Compound; Symmetry; System; Method; Remark; Highest stable charge [e]; Lowest stable charge [e]
B4C; Cm; Bi on C's site, on the 2a site with 6 B neighbours at a mean 1.74 Å; HSE06; this method missed its lab check; 1; -1